| Compound | Case | Method | Remark | Lower bound on log10(r<sub>uptake</sub> on Ru(0001) / r<sub>uptake</sub> on SiO<sub>2</sub>) at 250 °C | Lower bound on log10(r<sub>uptake</sub> on Ru(0001) / r<sub>uptake</sub> on SiO<sub>2</sub>) at 350 °C | Upper end of the range of log10(rate on Ru(0001) / rate on SiO<sub>2</sub>) for uptake at 250 °C | Upper end of the range of log10(rate on Ru(0001) / rate on SiO<sub>2</sub>) for uptake at 350 °C |
|---|---|---|---|---|---|---|---|
| bare Ru(0001) versus amorphous SiO2 with 4.1 OH per nm² | initial uptake of tricarbonyl(trimethylenemethane)ruthenium after the inhibitor benzaldehyde (100 Pa; a full layer wherever it stays), precursor at 10 Pa | transition-state theory on r2SCAN+rVV10 (no better than guessing on published processes) | this method missed its lab check on sticking probabilities; first steps on ideal surfaces, not a film's selectivity; one patch of a glass that a learned potential made; the limits are for a further step that takes 1 s or no time; the reference surface relaxed to a lower form; the slab has a lower form; this approach missed its lab check on selectivity; uptake on Ru(0001) may be too high | -7.9 | -6.6 | -6.4 | -3.3 |